First-principles data

compound, symmetry, system, functional, remark, result
Ta(NtBu)(NMe2)3 adsorbed on α-cristobalite SiO2(101) with 4.9 single silanols per nm², -, "coverage 0.61 per nm², reacted: TaC10H29N4 (with H2 from the surface, on O)", RPBE-D3//r2SCAN+rVV10, the same calculation in r2SCAN+rVV10 missed its lab check; other products may be lower, reactive adsorption energy relative to the gas-phase molecule (negative = exothermic) -2.61 eV
surface step AlH(CH₃)₂I* + ScI₂* → AlH(CH₃)I* + Sc(CH₃)I₂* on the Al/Sc-terminated (111) face of Al₃Sc, -, -, r2SCAN+rVV10//rev-vdW-DF2, "the same calculation in rev-vdW-DF2 missed its lab check; close to its periodic image, so may depend on the cell's size; only an estimate, as no saddle converged", activation energy relative to the separately adsorbed reactants 0.22 eV
PH₂* → PH* + H* on Al/Rh-terminated RhAl(110), -, -, harmonic transition-state theory on optB88-vdW//rev-vdW-DF2, the same calculation in rev-vdW-DF2 missed its lab check on barriers, log10 of the forward rate constant in s⁻¹ at 200 °C 9.5; log10 of the forward rate constant in s⁻¹ at 300 °C 10.2; log10 of the forward rate constant in s⁻¹ at 400 °C 10.7; log10 of the backward rate constant in site⁻¹ s⁻¹ at 300 °C and unit coverages 10.0
amorphous HfSiO4, -, "reaction Si-O + H2O → Si-OH + H-O of one molecule with one Si-O bond, at one 1.59 Å bond picked for a low transition state, with the attacked Si bonded to 4 O, and the leaving O to 1 Si and 1 Hf at an angle of 117° to the bond, in the product", r2SCAN+rVV10, a learned potential made the glass; other bonds change too; the attacked bond doesn't fully break, Bader effective charge of the Si being attacked 3.25 e; Bader charge on the leaving O atom -1.43 e; Bader charge on the O atom of the molecule -1.38 e; net atomic charge of the transferred H from Bader analysis 0.70 e
germanium-I, -, "substitutional carbon atom (C_Ge), most favourable atomic arrangement for each defect charge", HSE06, -, "change in defect formation energy at -1.5% volumetric strain under hydrostatic deformation, charge state 0 -196 meV; change in defect formation energy at +1.5% volumetric strain under hydrostatic deformation, charge state 0 187 meV; formation enthalpy change of the defect in charge state 0 with -2% equibiaxial strain in the (001) plane -349 meV; formation enthalpy change of the defect in charge state 0 with +2% equibiaxial strain in the (001) plane 317 meV; ΔE_f (q = 0) at -1% strain under uniaxial stress along [110] -83 meV; ΔE_f (q = 0) at +1% strain under uniaxial stress along [110] 80 meV"
rhombohedral PZT 50/50, #160, substitutional silicon impurity at the zirconium site (Si_Zr), DD-RSH-CAM, this charge state isn't settled, "nearest-neighbour Si–O distance, charge state +2 1.62 Å; displacement of Si from the lattice site in charge state +2 0.72 Å; nearest-neighbour Si–O distance, charge state 0 1.63 Å; displacement of Si from the lattice site in charge state 0 0.60 Å; nearest-neighbour Si–O distance, charge state -2 1.64 Å; displacement of Si from the lattice site in charge state -2 0.80 Å"
amorphous In-Ga-Zn-O (In:Ga:Zn = 2:1:3), -, "O atom (bonded to 2 In, 1 Ga and 1 Zn; to 1 In, 1 Ga and 2 Zn without the defect; 2.58 Å from the defect) at an O vacancy holding one H (charge +1; as H on metal; the missing O was bonded to 2 In and 2 Zn; nearest metals In at 1.9 Å, Zn at 1.9 Å, In at 2.4 Å, Zn at 2.4 Å and Zn at 3.7 Å)", r²SCAN, "not checked against measurements; a learned potential made the glass; without the cell's charged background, about 0.2 eV higher per unit of positive charge; with the core hole its sign may differ", initial-state O 1s core-level binding energy shift relative to the O average in the defect-free film -0.36 eV; initial-state O 1s core-level shift (CLS) from the same atom's binding energy in the pristine structure 0.17 eV
neutral Co atom interacting with a neutral Zn atom in vacuum, -, "zero of energy at infinitely separated atoms, lowest electronic state obtained", scalar-relativistic ωB97M-V, not checked against measurements, V(r = 0.25 Å) 8538.8 eV; V(r = 0.3 Å) 5534.3 eV; V(r = 0.35 Å) 3796.4 eV; V(r = 0.4 Å) 2583.6 eV; V(r = 0.45 Å) 1769.7 eV; V(r = 0.5 Å) 1244.2 eV
wurtzite CoO(0001) with 5.7 bridging OH per nm² (a model of cobalt's native oxide), -, "MoOF4 adsorbed, 1.40 nm² cell", transition-state theory on rev-vdW-DF2//r2SCAN+rVV10, not checked against measurements; includes a rearrangement of the surface; this method nearly closes the oxide's gap, "k_B T² d ln k_des/dT for molecular desorption at 250 °C 2.45 eV; log10[k_des,mol (s⁻¹)] at 150 °C -11.6; log10[k_des,mol (s⁻¹)] at 250 °C -6.0; log10[k_des,mol (s⁻¹)] at 350 °C -2.2; log10[k_des,mol (s⁻¹)] at 450 °C 0.5"
bare monoclinic HfO2(-111), -, "C atom (bonded to 2 H, N and C; one of 3 alike) of intact adsorbed Hf(NEtMe)4, coverage 0.76 per nm²", PBEsol ΔSCF on r2SCAN+rVV10 geometries, "its lab check passed, but had no case like this", C 1s XPS binding energy referred to the vacuum level of the surface before adsorption and calibrated to a single measured peak 290.54 eV
low-density amorphous InGaZnO₄ (5.53 g/cm³), -, "Zn atom (bonded to 4 O; to 6 O without the defect; 3.52 Å from the defect) at an O vacancy holding one H (charge -1; as H on metal; the missing O was bonded to 2 In and 1 Ga; nearest metals Ga at 2.0 Å, In at 2.6 Å, In at 2.9 Å, Ga at 2.9 Å and Zn at 3.3 Å)", r²SCAN, "not checked against measurements; a learned potential made the glass; metals trap two of the electrons, and in HSE06 such forms are almost never as stable as charge +1; without the cell's charged background, about 0.2 eV higher per unit of positive charge; with the core hole its sign may differ", initial-state Zn 1s core-level binding energy shift relative to the Zn average in the defect-free film -1.05 eV; initial-state Zn 1s core-level shift (CLS) from the same atom's binding energy in the pristine structure -0.33 eV
gas-phase ion-pair formation e⁻ + Al(CH2Ph)Cl2 → Al(CH2Ph)Cl⁺ (rearranged) + Cl⁻ + e⁻, -, -, ωB97M-V//ωB97X-D3(BJ), not checked against measurements, thermochemical threshold at 0 K 7.84 eV
homogeneous gas reaction in which Ru(CO)₃ oxidatively adds CH₄ to afford RuH(CH₃)(CO)₃, -, -, ωB97X-D3(BJ), -, "ΔS_r(T = 298 K, P = 1 bar) -140.7 J/(mol K); change in zero-point energy on reaction 1.3 kJ mol⁻¹"
cubic iridium, #225, "B step edge (close-packed, triangular microfacet) on the (111) face, one atomic layer in height, derived from (331) without reconstruction, steps separated by terraces of width 5.5 Å", LDA on rescaled PBEsol geometries, the same calculation in r2SCAN+rVV10 missed its lab check, E_step per period along the step 710 meV; E_step per unit length 262.4 meV/Å
beta-silicon nitride, -, "boron-silicon pair (B_Si–Si_N), charge +1, C1 symmetry, atom: the defect's B, with 3 N and 1 Si as neighbours", r²SCAN, -, Einstein frequency along the stiffest axis (all other atoms fixed) 868 cm-1; single-atom vibrational frequency along the axis of intermediate stiffness with all other atoms frozen 819 cm-1; Einstein wavenumber along the softest principal axis (all other atoms fixed) 555 cm-1
wurtzite GaN, P63mc, "Bi on Ga's site, neutral, 1e20 defects/cm³", r2SCAN + T-matrix and Boltzmann transport, this method missed its lab check, κ_lat perpendicular to c at 300 K 79.8 W/mK; lattice thermal conductivity along the c axis at 300 K 79.1 W/mK
ferroelectric LN, -, "substitutional germanium impurity at the lithium site (Ge_Li), μ_i = μ_i(pure element) for every species", r2SCAN with HSE06 band edges, not checked against measurements, ΔH_f (E_F = E_VBM + E_g/2) -0.01 eV; thermodynamically stable charge state at E_F = E_VBM + E_g/2 3 e
the gas-phase dissociative ionization e⁻ + Ga(O)Me → GaO + CH3⁺ + 2 e⁻, -, -, PBE0-D3(BJ)//ωB97X-D3(BJ), not checked against measurements, thermochemical threshold at 0 K 12.82 eV
Sc-doped wurtzite AlN with Sc on 25% of cation sites, -, "(0001) film, biaxial strain ε = +1%, one quasi-random cation arrangement in an Al₃₆Sc₁₂N₄₈ cell", LDA, not checked against measurements, lattice parameter a 3.235 Å; unit-cell parameter c 4.878 Å
one H2O molecule on free-standing monolayer h-BN with a triangular nine-atom hole (six B and three N) whose 9 rim atoms each carry one H, -, at the transition state for permeation, r2SCAN+rVV10, "the top lies outside the opening, and another way may avoid it", average in-plane displacement of the opening's nearest atoms away from the guest -0.02 Å; maximum atomic displacement in the sheet 0.13 Å; ΔE_def of the membrane 0.01 eV; total spin magnetic moment 0.00 μ_B
clean InN(101̄0) surface, -, "reaction NH3(g) → NH2* + H* (dissociative adsorption; NH2 goes to the In atom and H to the N atom) at two bonded surface atoms (bare In and bare N), in-plane supercell area 1.61 nm²", HSE06-D3(BJ)//r2SCAN+rVV10, r2SCAN+rVV10 missed its lab check on barriers, E_a (relative to the adsorbed state) 0.75 eV; saddle-point energy relative to the separated reactants -0.71 eV; reverse reaction barrier 1.55 eV
hydroxylated α-Al₂O₃(0001) (15.3 bridging OH/nm²), -, "band of the symmetric Mo-F stretch of F bonded to Mo (mixed with the bend of OH bonded to two Al; one mode per cell) at the reacting site after the step O-H* + O-MoF5* → (O)2MoF4* + HF (earlier: MoF6 binds at O-H and loses F as HF), 1.4 nm² per periodic cell", r2SCAN+rVV10, "not checked against measurements; the product may have lower forms; less sure, as it couples to atoms that were held", infrared intensity per cell for polarization perpendicular to the surface 47 km/mol
amorphous In-Ga-Zn oxide (In:Ga:Zn = 1:3:2), -, "In atom (bonded to 6 O; 3.55 Å from the defect) at an O vacancy (charge +2; the missing O was bonded to 1 In and 2 Ga; nearest metals Ga at 2.2 Å, In at 2.6 Å, Ga at 3.0 Å, Zn at 3.4 Å and In at 3.5 Å)", r²SCAN, "not checked against measurements; a learned potential made the glass; includes a lasting rearrangement of the glass; without the cell's charged background, about 0.2 eV higher per unit of positive charge; with the core hole its sign may differ", initial-state In 1s core-level binding energy shift relative to the In average in the defect-free film -0.06 eV; initial-state In 1s core-level shift (CLS) from the same atom's binding energy in the pristine structure 0.00 eV
bare (1̄11)-oriented monoclinic ZrO₂ surface, -, "ordered monolayer of the sulfonic acid C8H18O3S (R-SO3H → RSO3* + H*, R = octyl, H* on a surface anion), 1-molecule cell, 2.25 molecules/nm²", rev-vdW-DF2, this kind of calculation missed its lab check; such tilts were far too large, tail tilt angle θ from the surface normal 68 degrees